First-principles data

rock salt tin arsenide (001) (space group Fm-3m, cubic), 17.2 Å film by PBE (remark: doubtful: it includes the strain energy of another functional's geometry) → surface energy 0.31 J/m2
ζ′-Au5Sn, In on the Sn site (In_Sn), 1 in 4 by PBE (remark: doubtful) → substitution energy -0.13 eV
β-Ga2O3 (space group C2/m), (100) surface, 18.2 Å film by PW91 (remark: doubtful: it includes the strain energy of another functional's geometry) → surface energy 0.48 J/m2
GeBiSbTe4 (space group R3m, rhombohedral), ultrathin sheet, 2 layers by MS2 → calculated smallest direct gap 0.638 eV [experiment: bulk GeBiSbTe4 (trigonal, R-3m): band gap = 0.2 eV]
Ga2SeS (space group P3m1, trigonal), ultrathin sheet, 1 layer by PBE+D3(BJ) → formation energy -0.57 eV/atom
1T-HfSe2 (space group P-3m1), sheet, 5 layers by PBE+D3(BJ) → cleavage energy 0.48 J/m2
In3AlGa4As8 (space group Pm, monoclinic) by LDA (remark: doubtful: the gap is so narrow that the bands may be inverted) → electron effective mass 0.02 m_e
PdPtSTe (space group R3m, rhombohedral), ultrathin sheet, 2 layers by LDA (remark: doubtful) → work function 5.89 eV
α-germanium selenide (space group Pnma, orthorhombic), neutral missing Ge atom (V_Ge), 32-atom cell by r2SCAN+rVV10 → mean outward shift of the defect site's first shell of neighbours -0.066 Å, largest shift of a host atom 0.206 Å
monoclinic zirconia (001), 8.0 Å film by HSE06 (remark: doubtful: a label or description may not fit the structure that was computed) → ionization potential 8.17 eV
CdZnS2 (space group P3m1), (11-20) surface, 5.9 Å film by HSE06@PBE → ionization potential 6.84 eV
YTiGe (100) (space group P4/nmm, tetragonal), 8.0 Å film by PBEsol → mean distance to the nearest neighbour 2.726 Å, distance between the film's outermost nuclei 6.028 Å, shortest distance between two atoms 2.612 Å
Mg3Br4Cl2, ultrathin sheet by rev-vdW-DF2 → ionization potential 8.17 eV
In6As5Sb (space group Cm, monoclinic) by PBEsol (remark: doubtful) → shear modulus (Hill average) 21.89 GPa, Young's modulus (Hill average) 57.89 GPa, Poisson's ratio (Hill average) 0.322, Vickers hardness (empirical estimate) 3.305 GPa, longitudinal speed of sound in a polycrystal 3.846 km/s, transverse speed of sound in a polycrystal 1.969 km/s
InGaPSb (11-20) (space group R3m, rhombohedral), 8.6 Å film by PBE → mean distance to the nearest neighbour 2.533 Å, distance between the film's outermost nuclei 7.739 Å, shortest distance between two atoms 2.398 Å
Ta6CN2 (space group P-31m, trigonal), S on the N site (S_N), 1 in 6 by r2SCAN → density of states within about 0.4 eV of the Fermi level 0.330 states/eV per atom
α-magnesium, Li on a lattice site (Li_Mg), 1 in 36 by LDA → density of states within about 0.4 eV of the Fermi level 0.389 states/eV per atom
TaAsP (100) (space group C2/m, monoclinic), 16.1 Å film by r2SCAN → surface energy 1.69 J/m2
InGaAl2O6 (10-10) (space group P-3m1, trigonal), 5.5 Å film by PBEsol → surface energy 1.00 J/m2
CaCdS2O8 (space group Amm2), (010) surface, 3.5 Å film by PBEsol → mean distance to the nearest neighbour 1.629 Å, distance between the film's outermost nuclei 2.399 Å, shortest distance between two atoms 1.475 Å
TaHf5CN5 (space group P3m1, trigonal), neutral missing N atom (V_N) (site 3 of 5), 36-atom cell by r2SCAN → mean outward shift of the defect site's first shell of neighbours 0.043 Å, largest shift of a host atom 0.071 Å
As (space group Cmce), sheet, 1 layer by r2SCAN+D3(BJ) → ionization potential 4.90 eV
wurtzite HgS (space group P63mc), (11-20) surface, 4.2 Å film by HSE06 → electron affinity 3.78 eV
TiVS4 (space group P-3m1), Al substituting for V, under -2.4% of biaxial strain in the (0001) plane, 1 in 4 by PBE+D3(BJ) (remark: doubtful) → net spin moment of the cell 0.529 μB
α-quartz beryllium fluoride, Al on the Be site (Al_Be), 1 in 9 by r2SCAN → substitution energy 2.51 eV
MoSeTe (space group P-3m1, trigonal), ultrathin sheet, 1 layer by r2SCAN+D3(BJ) → mean distance to the nearest neighbour 2.599 Å, height between the outermost atoms 3.459 Å, lattice constant a 3.420 Å
zirconium titanate (001) (space group P2_1, monoclinic), 15.2 Å film by PBEsol → mean distance to the nearest neighbour 1.969 Å, distance between the film's outermost nuclei 14.37 Å, shortest distance between two atoms 1.874 Å
Li2Si (11-20) (space group R-3m, rhombohedral), 4.3 Å film by MACE-MPA-0 (machine-learned potential) → surface energy 0.58 J/m2
Sb6SSe2Te6 (space group Cm, monoclinic), ultrathin sheet, 1 layer by r2SCAN+D3(BJ) → calculated band gap 0.96 eV
AuCuSn2 (space group Pnnm, orthorhombic) by PET-OMat-S (machine-learned potential) (remark: without LO-TO splitting) → highest zone-center phonon 204 cm-1
Ba2TiRuO6 (space group P4/mmm), Bi substituting for Ti, 1 in 4 by PBE → density of states within about 0.4 eV of the Fermi level 0.312 states/eV per atom, spin polarisation near the Fermi level -20.87 %, net spin moment of the cell 9.108 μB
PtSeTe (space group P3m1, trigonal) by MACE-MPA-0 (machine-learned potential) (remark: doubtful: it includes the strain energy of another functional's geometry) → formation energy -0.36 eV/atom